Computed values

| Formula | Symmetry | Case | Method | Remark | Result |
|---|---|---|---|---|---|
| Ru₂Al₃ | #164 | - | optPBE-vdW | - | average volume per atom 15.7 Å³ per atom |
| Rb2AuCl | Cmcm | -2.4% uniaxial strain along [010] | PET-OMAD-S (machine-learned potential) | without LO-TO splitting | highest Γ-point phonon frequency 161 cm⁻¹ |